Simulation summary

Compound	Case	Functional	Remark	Result
SiH$_3$N(CH$_3$)$_2$* → N(CH$_3$)$_2$* + SiH$_3$* reaction on Si-precovered (12.6 Si/nm²), Si-terminated RhSi(011) of MnP type with axes b < a < c	surface cell area 1.58 nm²	r²SCAN+rVV10//rev-vdW-DF2	the same calculation in rev-vdW-DF2 missed its lab check on clean surfaces' barriers; the surface itself rearranges; the search may have missed a lower arrangement of the layer; DFT didn't follow the whole path	E$_a$ from the adsorbed reactant 0.50 eV; activation barrier for the back reaction starting from separately adsorbed products 1.14 eV; E$_{TS}$ relative to the gas-phase reactant -0.48 eV
SiH$_2$N(CH$_3$)$_2$–H bond-breaking step SiH$_3$N(CH$_3$)$_2$* → SiH$_2$N(CH$_3$)$_2$* + H* on Si-terminated t-WSi$_2$(112) with 4.8 CH$_3$ nm⁻² preadsorbed	surface cell area 1.24 nm²	r²SCAN+rVV10//rev-vdW-DF2	the same calculation in rev-vdW-DF2 missed its lab check on clean surfaces' barriers; the surface itself rearranges	E$_a$ from the adsorbed reactant 1.35 eV; E$_{TS}$ relative to the gas-phase reactant 1.01 eV
CH$_3$C* → CH$_3$* + C* over the Ni/Si-terminated NiSi(010) surface, axes b < a < c	-	RPBE//rev-vdW-DF2	the barrier may be too low, as DFT didn't follow the whole path	E$_a$ from the adsorbed reactant 1.44 eV
RuCl4* → RuCl3* + Cl* on Ru(0001) precovered with 7.9 CO/nm²	1.02 nm² cell	r²SCAN+rVV10//rev-vdW-DF2	the same calculation in rev-vdW-DF2 missed its lab check on clean surfaces' barriers; may be bound too weakly, as this method favours another spin	E$_a$ from the adsorbed reactant 0.44 eV; E$_{TS}$ relative to the gas-phase reactant -4.19 eV; transition-state destabilisation relative to the clean surface, both energies referenced to the gas (positive = less stable) 2.25 eV
the reaction SiH3Cl* → SiH3* + Cl* on Si-terminated NbSi2(10-12) precovered with 7.8 CH3 per nm²	1.53 nm² cell	rev-vdW-DF2	this method missed its lab check on clean surfaces' barriers; the surface itself rearranges; the layer rearranges into a higher form than its reference, and a lower one may exist; the barrier may be too high, as the path starts above the reactants' lowest state; may include a further rebuilding of the surface; the barrier may be too low, as DFT didn't follow the whole path	E$_a$ from the adsorbed reactant 0.80 eV; activation barrier for the back reaction starting from separately adsorbed products 1.31 eV
the reaction Ru(CH3NC(CH3)NCH2)* → Ru* + CH3NC(CH3)NCH2* on Al/Ru-terminated RuAl(110)	-	r²SCAN+rVV10//rev-vdW-DF2	the same calculation in rev-vdW-DF2 missed its lab check; the saddle has no imaginary mode on a rigid slab; the slab's lower magnetic state isn't used	E$_a$ from the adsorbed reactant 0.83 eV
reaction Ti(CH3)2Cp2* → Ti(CH2)(CH3)Cp2* + H* on Si-terminated C54-TiSi2(111) precovered with 3.9 N(CH3)2 per nm²	surface cell area 1.82 nm²	rev-vdW-DF2	this method missed its lab check on clean surfaces' barriers; the barrier may be too high, as the path starts above the reactants' lowest state; the layer rearranges into a higher form than its reference, and a lower one may exist; the search may have missed a lower arrangement of the layer; only an estimate, as no saddle converged	E$_a$ from the adsorbed reactant 2.18 eV; E$_{TS}$ relative to the gas-phase reactant 1.63 eV; transition-state destabilisation relative to the clean surface, both energies referenced to the gas (positive = less stable) 1.82 eV
CH$_3$CCH* → CH$_2$CCH* + H* on Rh(100)	-	RPBE//rev-vdW-DF2	-	E$_a$ from the adsorbed reactant 0.72 eV; E$_{TS}$ relative to the gas-phase reactant -1.59 eV
MoOCl$_3$(ads) → MoOCl$_2$(ads) + Cl(ads) on Mo(110) at a CO precoverage of 10.7 nm⁻²	surface cell area 1.12 nm²	rev-vdW-DF2	this method missed its lab check on clean surfaces' barriers; an adsorbed state may be short-lived; it may split as it lands; the saddle has no imaginary mode on a rigid slab; the top lies below the separated reactants or products	E$_a$ from the adsorbed reactant -0.09 eV
elementary step *MoOBr → *MoO + *Br on tetragonal-phase MoSi$_2$(110) with mixed Mo/Si termination	-	rev-vdW-DF2	this method missed its lab check	E$_a$ from the adsorbed reactant 1.76 eV
surface decomposition of CH$_3$N(CH$_2$)CH$_2$CH$_2$N(CH$_3$)CH$_3$* to CH$_3$N(CH)CH$_2$CH$_2$N(CH$_3$)CH$_3$* + H* on the Al termination of Ni$_2$Al$_3$(10$\bar{1}$1)	-	r²SCAN+rVV10//rev-vdW-DF2	the same calculation in rev-vdW-DF2 missed its lab check; the barrier may be too low, as DFT didn't follow the whole path	E$_a$ from the adsorbed reactant 1.32 eV
bond scission of adsorbed CHCHNCH that gives CHCHN* and CH* on the Al-terminated (100) surface of NiAl	-	rev-vdW-DF2	this method missed its lab check	E$_a$ from the adsorbed reactant 0.67 eV
decomposition of TaBr$_5$* to TaBr$_4$* + Br* over silicon-terminated TaSi$_2$(10$\bar{1}$2) with preadsorbed hydrogen (13.8 atoms/nm²)	surface cell area 1.53 nm²	RPBE//rev-vdW-DF2	it may split as it lands; the reactant is unbound in this method, so this means little	E$_a$ from the adsorbed reactant 0.65 eV
reaction Cu(P(CH3)3)(Cp)* → Cu(P(CH3)3)* + (Cp)* on Al-terminated θ-CuAl2(001) precovered with 16.4 H per nm²	surface cell area 1.83 nm²	r²SCAN+rVV10//rev-vdW-DF2	the same calculation in rev-vdW-DF2 missed its lab check on clean surfaces' barriers; the surface itself rearranges; the layer rearranges into a higher form than its reference, and a lower one may exist; the saddle has no imaginary mode on a rigid slab; may include a further rebuilding of the surface	E$_a$ from the adsorbed reactant 0.25 eV
reaction Rh(Cp)* → Rh(cyclo[CCHCHCHCH])* + H* on Al/Rh-terminated RhAl(110) precovered with 4.9 AlCl per nm²	surface cell area 1.01 nm²	r²SCAN+rVV10//rev-vdW-DF2	the same calculation in rev-vdW-DF2 missed its lab check on clean surfaces' barriers; an adsorbed state may be short-lived	E$_a$ from the adsorbed reactant 1.64 eV; activation barrier for the back reaction starting from separately adsorbed products 0.88 eV
the reaction (CH3)2NNH2* → N(CH3)2* + NH2* on Ir(111) precovered with 1.9 (MeCp) per nm²	1.61 nm² cell	r²SCAN+rVV10//rev-vdW-DF2	the same calculation in rev-vdW-DF2 missed its lab check on clean surfaces' barriers	E$_a$ from the adsorbed reactant 0.26 eV
surface decomposition of CH$_3$C(CH)CH$_3$* to CH$_3$C(C)CH$_3$* + H* on the Si termination of Mo$_5$Si$_3$(110)	-	RPBE//rev-vdW-DF2	-	E$_a$ from the adsorbed reactant 0.91 eV
H elimination from adsorbed Pt(CH$_3$)$_2$(CO)$_2$ to adsorbed Pt(CH$_2$)(CH$_3$)(CO)$_2$ on Si-terminated PtSi(011) (lattice axes b < a < c) carrying 17.7 Pt/nm²	surface cell area 1.58 nm²	rev-vdW-DF2	this method missed its lab check on clean surfaces' barriers; an adsorbed state may be short-lived; it may split as it lands; the surface itself rearranges; only an estimate, as no saddle converged	E$_a$ from the adsorbed reactant 0.52 eV
AlHI$_2$(ads) → AlHI(ads) + I(ads) on Al-terminated D023-ZrAl$_3$(110)	-	RPBE//rev-vdW-DF2	-	E$_a$ from the adsorbed reactant 0.15 eV; E$_{TS}$ relative to the gas-phase reactant -1.62 eV
the reaction Hf(N(CH3)2)2Cp(NH)* → Hf(HN(CH3)2)(N(CH3)2)CpN* on Hf/N-terminated HfN(100)	-	r²SCAN+rVV10//rev-vdW-DF2	the same calculation in rev-vdW-DF2 missed its lab check; the barrier may be far too high, as the path may not begin at the reactant's lowest pose; further bonds break past the saddle	E$_a$ from the adsorbed reactant 2.56 eV
reaction Si3H8* → SiH3SiH2* + SiH3* on Co/Si-terminated CoSi(100) precovered with 1.9 (EtCp) per nm²	surface cell area 1.56 nm²	r²SCAN+rVV10//rev-vdW-DF2	the same calculation in rev-vdW-DF2 missed its lab check on clean surfaces' barriers; it may split as it lands; the slab's lower magnetic state isn't used	E$_a$ from the adsorbed reactant 0.52 eV
reaction NiCp(NO)* → Ni(cyclo[CCHCHCHCH])(NO)* + H* on Ni-terminated δ-Ni2Si(100) (axes b < a < c) precovered with 5.7 CH3 per nm²	surface cell area 1.05 nm²	r²SCAN+rVV10//rev-vdW-DF2	the same calculation in rev-vdW-DF2 missed its lab check on clean surfaces' barriers; the layer rearranges into a higher form than its reference, and a lower one may exist	E$_a$ from the adsorbed reactant 1.47 eV; E$_{TS}$ relative to the gas-phase reactant -0.30 eV
the reaction Si2H6* → 2 SiH3* on Si-terminated CoSi2(111) precovered with 3.4 (EtCp) per nm²	1.49 nm² cell	rev-vdW-DF2	this method missed its lab check on clean surfaces' barriers; the layer has a lower arrangement that the search missed; DFT didn't follow the whole path	E$_a$ from the adsorbed reactant 2.06 eV; E$_{TS}$ relative to the gas-phase reactant 1.69 eV
dissociation SiH$_3$N(CH$_3$)$_2$* → SiH$_2$N(CH$_3$)$_2$* + H* on the mixed Ru/Si-terminated RuSi(110) surface (CsCl structure) precovered with 2.1 tmm per nm²	0.97 nm² cell, tmm: trimethylenemethane	rev-vdW-DF2	this method missed its lab check on clean surfaces' barriers; an adsorbed state may be short-lived; it may split as it lands	E$_a$ from the adsorbed reactant 0.34 eV
Ni(C$_2$H$_5$)Cl* → Ni(C$_2$H$_4$)Cl* + H* on Ni(111)	-	rev-vdW-DF2	this method missed its lab check	E$_a$ from the adsorbed reactant 0.56 eV
the reaction AlH2(iPr-amd)* → AlH2* + iPr-amd* on Al/Cu-terminated η2-CuAl(001) (axes b < c < a)	iPr-amd: N,N'-diisopropylacetamidinate	optB88-vdW//rev-vdW-DF2	the same calculation in rev-vdW-DF2 missed its lab check; the barrier may be too low, as DFT didn't follow the whole path	E$_a$ from the adsorbed reactant 0.75 eV; E$_{TS}$ relative to the gas-phase reactant -1.47 eV
reaction NH* → H* + N* on Al/Co-terminated CoAl(110) precovered with 6.6 AlCl per nm²	surface cell area 0.91 nm²	optB88-vdW//rev-vdW-DF2	the same calculation in rev-vdW-DF2 missed its lab check on clean surfaces' barriers; the barrier may be too high, as the path starts above the reactants' lowest state; the layer rearranges into a higher form than its reference, and a lower one may exist	E$_a$ from the adsorbed reactant 1.82 eV; activation barrier for the back reaction starting from separately adsorbed products 1.66 eV; transition-state destabilisation relative to the clean surface, both energies referenced to the gas (positive = less stable) 0.70 eV
CH$_3$N* → CH$_2$N* + H* on Pt(111)	-	r²SCAN+rVV10//rev-vdW-DF2	the same calculation in rev-vdW-DF2 missed its lab check	E$_a$ from the adsorbed reactant 1.07 eV
surface reaction Ir(CH$_2$CHCH)* ⟶ Ir* + CH$_2$CHCH* over mixed Al–Ir-terminated IrAl (110) bearing 5.9 Al(CH$_3$) per nm² of precoverage	surface cell area 1.02 nm²	r²SCAN+rVV10//rev-vdW-DF2	the same calculation in rev-vdW-DF2 missed its lab check on clean surfaces' barriers; the layer rearranges into a higher form than its reference, and a lower one may exist; an adsorbed state may be short-lived; the saddle is mainly another motion than the bond's breaking	E$_a$ from the adsorbed reactant 2.20 eV
SiClI$_3$* → SiClI$_2$* + I* on Si-terminated HfSi(210) (b < c < a)	-	optB88-vdW//rev-vdW-DF2	the same calculation in rev-vdW-DF2 missed its lab check; an adsorbate has partly split; a pose with a barely broken bond is lower; it probably has a faster way to split	E$_a$ from the adsorbed reactant 0.00 eV
decomposition of SiH$_4$* to SiH$_3$* + H* over silicon-terminated Mo$_3$Si(110) with preadsorbed chlorine (8.9 atoms/nm²)	surface cell area 1.35 nm²	r²SCAN+rVV10//rev-vdW-DF2	the same calculation in rev-vdW-DF2 missed its lab check on clean surfaces' barriers; the layer rearranges into a higher form than its reference, and a lower one may exist	E$_a$ from the adsorbed reactant 1.10 eV; activation barrier for the back reaction starting from separately adsorbed products 0.63 eV; E$_{TS}$ relative to the gas-phase reactant 0.85 eV
the reaction TiF4* → TiF3* + F* on Si/Ti-terminated Ti5Si3(0001)	-	optB88-vdW//rev-vdW-DF2	the same calculation in rev-vdW-DF2 missed its lab check; the program warned about an electronic state; the saddle has no imaginary mode on a rigid slab	E$_a$ from the adsorbed reactant 0.01 eV